Crystal & Space group & System & Method & Result \\
\hline
RuPtPdCu & F-43m & - & HSE12s & magnetic moment 0.9 μB/atom \\
Sr3PbH2 & Cmcm & - & WC & formation energy from the elements -0.6 eV/atom \\
Cs$_4$CrGeBr$_{12}$ & R$\bar{3}$m & -1.5% strain applied along the [0001] axis & PBEsol & magnetic moment 0.1 μB/atom \\
ordered Hf$_{0.75}$Ti$_{0.25}$TaSi & Amm2 & -1% (001) biaxial strain & r2SCAN & maximum first-shell Ta–neighbour separation r$_{max}$ 3.353 Å; ε$_{zz}$ (z normal to the (001) plane) 0.576 % \\